Simulation summary

| formula | space group | system | theory | remark | result |
|---|---|---|---|---|---|
| magnesium sulfate | Cmcm | biaxial ε_∥ = -1%, (001) plane | PET-MAD-S 1.6 (machine-learned potential) | - | strain energy 1.383 meV/atom; avg. in-plane stress (+ = tension) -2.053 GPa |
| ordered Sn0.0625Ge0.3125Si0.625 | P1 | uniaxial strain ∥ [010]: -1.2% | GFN1-xTB (tight binding) | - | strain energy 1.137 meV/atom; uniaxial normal stress (compression negative) -1.310 GPa |
| Mg-Cu compound Mg2Cu | Fddd | uniaxial strain ∥ [010]: -1% | EAM (force field) | doubtful: it relaxed to a cell whose proportions differ from the given one's by over 8% | strain energy 0.328 meV/atom; uniaxial normal stress (compression negative) -0.541 GPa |
| Ga3As2Sb | Cm | uniaxial strain ∥ [001]: +0.8% | DFT-PBE | - | strain energy 0.442 meV/atom; uniaxial normal stress (compression negative) 0.720 GPa |
| ordered W0.5Mo0.5 | Cmmm | biaxial ε_∥ = -1.5%, (001) plane | DFT-PBEsol | doubtful | strain energy 11.73 meV/atom |
| Sn4SSeTe2 | P2/m | +3% biaxial strain in the (001) plane | DFT-PBE | - | strain energy 9.470 meV/atom; avg. in-plane stress (+ = tension) 1.812 GPa |
| CdZnO2 | R3m | +0.5% biaxial strain in the (11-20) plane | DFT-PBE | - | strain energy 0.315 meV/atom; avg. in-plane stress (+ = tension) 0.800 GPa |
| MgCdSSe | Pmm2 | +1% uniaxial strain along [010], other dimensions held | CHGNet 0.3.0 (machine-learned potential) | - | strain energy 0.500 meV/atom; uniaxial normal stress (compression negative) 0.594 GPa |
| W-Mo compound WMo2 | Fmmm | shear strain of +2.4% between the [100] and [001] directions | EAM (force field) | - | strain energy 3.573 meV/atom; shear component of the stress tensor 3.034 GPa |
| Ga2AlAs3 (gallium aluminum arsenide) | Imm2 | +1.6% biaxial strain in (001), no Poisson relaxation | GFN1-xTB (tight binding) | - | strain energy 4.400 meV/atom; avg. in-plane stress (+ = tension) 1.811 GPa |
| YSc7N8 (yttrium scandium nitride) | P2/m | biaxial ε_∥ = -3%, (001) plane | DFT-PBEsol | - | strain energy 33.27 meV/atom; avg. in-plane stress (+ = tension) -15.78 GPa |
| In3GaAl2N6 (indium gallium aluminum nitride) | P3m1 | uniaxial strain ∥ [11-20]: +0.8% | PET-OMat-S (machine-learned potential) | - | strain energy 0.566 meV/atom; uniaxial normal stress (compression negative) 1.623 GPa |
| Ba2InSbSe5 | Cmc21 | uniaxial strain ∥ [001]: +0.75% | SevenNet-0+D3(BJ) (machine-learned potential) | - | strain energy 0.138 meV/atom; uniaxial normal stress (compression negative) 0.198 GPa |
| Zn3S2Te | P3m1 | -2% biaxial strain in the (0001) plane | Stillinger-Weber (force field) | - | strain energy 12.83 meV/atom; avg. in-plane stress (+ = tension) -4.563 GPa |
| NbWCo6 | P-6m2 | +2.4% biaxial strain in the (0001) plane, other dimensions held | MACE-MPA-0 (machine-learned potential) | - | strain energy 23.52 meV/atom; avg. in-plane stress (+ = tension) 12.44 GPa |
| ordered CdS0.5Se0.5 | P-4m2 | uniaxial strain ∥ [100]: +1% | DFT-PBEsol | - | strain energy 0.108 meV/atom; uniaxial normal stress (compression negative) 0.399 GPa |
| wurtzite MgTe | P63mc | +1.6% uniaxial strain along [0001] | MACE-MPA-0 (machine-learned potential) | - | strain energy 1.410 meV/atom; uniaxial normal stress (compression negative) 0.828 GPa |
| Ca2TiSiO6 | P4/mmm | uniaxial strain ∥ [110]: +1% | rigid-ion Morse (force field) | - | strain energy 0.930 meV/atom; uniaxial normal stress (compression negative) 2.819 GPa |
| GeSb2S2Te2 | R3m | biaxial ε_∥ = +1%, (0001) plane | rev-vdW-DF2 | - | strain energy 1.378 meV/atom; avg. in-plane stress (+ = tension) 0.829 GPa |
| TiNbAlC (titanium niobium aluminum carbide) | P-3m1 | ε = +2.4% along [1-100], all other strain components zero | DFT-PBEsol | - | strain energy 7.912 meV/atom; uniaxial normal stress (compression negative) 7.334 GPa |
| Si2CGe | P3m1 | +1% biaxial strain in the (0001) plane | PET-OMAD-S (machine-learned potential) | - | strain energy 1.514 meV/atom; avg. in-plane stress (+ = tension) 1.471 GPa |
| CoNiAl2 | P4/mmm | +1.5% shear strain between [100] and [001] | SevenNet-l3i5 (machine-learned potential) | - | strain energy 0.717 meV/atom; shear component of the stress tensor 1.284 GPa |
| HfReS2Te2 | Imm2 | biaxial ε_∥ = +1%, (001) plane | PET-MAD-S 1.6 (machine-learned potential) | - | strain energy 1.232 meV/atom; avg. in-plane stress (+ = tension) 0.797 GPa |
| ordered CdS0.5Te0.5 | R3m | uniaxial strain ∥ [1-100]: +3% | DFT-PBE | - | strain energy 3.535 meV/atom; uniaxial normal stress (compression negative) 1.230 GPa |
| rhombohedral perovskite potassium niobate | - | uniaxial strain ∥ [11-20]: -2.4% | DFT-PBE | - | strain energy 2.560 meV/atom; uniaxial normal stress (compression negative) -2.813 GPa |
| InAl2As3 (indium aluminum arsenide) | P3m1 | uniaxial strain ∥ [0001]: +2.4% | PBE+D3(BJ) | - | strain energy 5.022 meV/atom; uniaxial normal stress (compression negative) 2.710 GPa |
| W-Re compound W3Re | P2/m | biaxial ε_∥ = +2%, (001) plane | PET-MAD-S 1.6 (machine-learned potential) | - | strain energy 15.53 meV/atom; avg. in-plane stress (+ = tension) 7.823 GPa |
| Sr2HfZrN4 (strontium hafnium zirconium nitride) | C2/m | ε = +4.5% along [100], all other strain components zero | PET-OMat-S (machine-learned potential) | - | strain energy 27.44 meV/atom; uniaxial normal stress (compression negative) 13.00 GPa |
| ordered In0.75Al0.25N | Pm | uniaxial strain ∥ [100]: -2% | GFN1-xTB (tight binding) | - | strain energy 2.241 meV/atom; uniaxial normal stress (compression negative) -2.205 GPa |
| GeSi13 | R3m | +3.6% biaxial strain in the (0001) plane | PET-OMat-S (machine-learned potential) | - | strain energy 31.87 meV/atom; avg. in-plane stress (+ = tension) 6.429 GPa |
| In2GaSb3 | Pm | +1.5% uniaxial strain along [001] | DFT-PBE | - | strain energy 1.590 meV/atom; uniaxial normal stress (compression negative) 1.016 GPa |
| Ta-Co-Cu compound Ta4Co7Cu | C2/m | +1% biaxial strain in (100), no Poisson relaxation | MACE-MPA-0 (machine-learned potential) | - | strain energy 4.071 meV/atom; avg. in-plane stress (+ = tension) 4.957 GPa |